At the DFT (r2SCAN) level, an O atom (bonded to 1 In and 2 Ga; 3.74 Å from the defect) at interstitial H (charge -1; as H on metal; nearest metals Ga at 1.8 Å, In at 2.0 Å, In at 2.7 Å, In at 3.0 Å and Ga at 3.0 Å) in amorphous In-Ga-Zn-O (In:Ga:Zn = 2:2:1) (remark: not checked against measurements; a learned potential made the glass; usually not the lowest form at this charge; without the cell's charged background, about 0.2 eV higher per unit of positive charge; with the core hole its sign may differ) shows an O 1s XPS binding energy shift (initial-state approximation) referenced to the mean of all O sites in the defect-free film of -0.03 eV and an initial-state contribution to the O 1s binding energy shift, referenced to the same atom with no defect present of -0.25 eV. At the ωB97M(2)//PBE0-D3(BJ) level, the gas-phase reaction Hf(CF3)Cl3 → HfCl3 + CF3 (remark: not checked against measurements) shows a bond-breaking enthalpy at 298 K of 300.1 kJ mol⁻¹. According to HSE06 on r2SCAN geometries, an In atom (with a share of the trapped electrons; neighbours O at 2.10, 2.12, 2.13 and 2.42 Å; nearest metal In at 2.67 Å; 2.7 Å from the defect) at interstitial H (charge -1; as a hydroxyl; nearest metals Zn at 2.5 Å, Ga at 2.6 Å, Zn at 2.6 Å, Zn at 2.6 Å and In at 2.7 Å) in amorphous In-Ga-Zn-O (In:Ga:Zn = 3:1:2) (remark: such values missed their lab check, which had only other elements; a learned potential made the glass; it may ionize in a larger cell; metals trap two of the electrons, and in HSE06 such forms are almost never as stable as charge +1; includes a lasting rearrangement of the glass) has a C_Q (e²qQ/h) of ¹¹⁵In of 305 MHz and an EFG asymmetry parameter η of 0.77. According to DFT (LDA), (Al, H) co-doped rutile TiO2 (1 Ti-site Al and 1 interstitial H in 8 f.u.) ((101) film strained to lattice-match MoO2, minimum-energy configuration among those sampled, P1 space group, ideal rutile coordinate system) (remark: the same calculation in PBEsol on the r2SCAN+rVV10 structure missed its lab check; for one orientation of the dopants) has an ion-clamped dielectric constant in the a direction of 5.89, a high-frequency dielectric constant along b of 5.99 and an ε^∞_cc of 7.34.